First-principles data

Task: estimate the DFT (PBEsol) result for Ti4MoWC4 (Pm) (-0.75% biaxial strain in the (001) plane).
Answer: volume 11.3 Å³/atom

Q: What does DFT (PBEsol) give for SrNiMn₂ (R3m, rhombohedral) (remark: not the ground state)?
A: The energy of formation is 0.43 eV/atom.

Q: What does PET-OMat-S (machine-learned potential) give for Zr2TiMo3N6 (P312)?
A: The volume is 10.8 Å³/atom.

Task: estimate the SevenNet-l3i5 (machine-learned potential) result for AgZrPO₅ (C2/c, monoclinic).
Answer: lowest optical phonon at the zone centre (negative if imaginary) 23.15 cm⁻¹

Q: What does r2SCAN meta-GGA give for NaLuTe₂ (R-3m, rhombohedral)?
A: The volume is 30.7 Å³/atom.

Task: estimate the MACE-MPA-0 (machine-learned potential) result for In3GaB2As6 (P3m1).
Answer: volume 23.3 Å³/atom

Q: What does DFT (PBEsol) give for In₂Ga₂AlAs₅ (R3m, rhombohedral)?
A: The shear modulus (Hill average) is 33.31 GPa, the Young's modulus (Hill average) is 84.89 GPa, the elastic constant C11 is 111.7 GPa, the elastic constant C12 is 40.43 GPa, the elastic constant C13 is 33.86 GPa and the elastic constant C33 is 123.9 GPa.

Q: What does MS1 give for La₂PtCu (Amm2, orthorhombic)?
A: The density of states within about 0.2 eV of the Fermi level is 0.891 states/eV per atom and the mean Fermi velocity is 3.905 10⁵ m/s.

Task: estimate the r2SCAN meta-GGA result for sodium gallate (R-3m, rhombohedral).
Answer: onset of strong absorption (10 per μm) 2.931 eV, reflectance at 589 nm 13.00 %, refractive index at 589 nm 2.119, extinction coefficient at 589 nm 0.114, refractive index at 193 nm 1.823 and extinction coefficient at 193 nm 0.435

Task: estimate the PET-MAD-S 1.6 (machine-learned potential) result for Li₃YAs₂ (P-3m1, trigonal).
Answer: elastic constant C44 45.27 GPa, Poisson's ratio (Hill average) 0.189, longitudinal speed of sound in a polycrystal 5.271 km/s, transverse speed of sound in a polycrystal 3.264 km/s and elastic Debye temperature 412.9 K

Q: What does r2SCAN meta-GGA give for Ca₂Co₂BSi (Immm, orthorhombic) (-1% biaxial strain in the (100) plane)?
A: The volume is 17.5 Å³/atom.

Task: estimate the r2SCAN meta-GGA result for ZrMoN2 (Pmmn) (on the lattice of ZrTiN2).
Answer: density of states within about 0.2 eV of the Fermi level 0.566 states/eV per atom